GeHfNb2Si2Zr3 (space group Amm2, orthorhombic)
functional: PET-MAD-S 1.6 (machine-learned potential)
remark: doubtful: the cell and its end members may not have kept one structure
mixing enthalpy with respect to P-62m Hf3Zr3GeSi2 and P-62m Nb3Zr3GeSi2: 0.534 meV atom⁻¹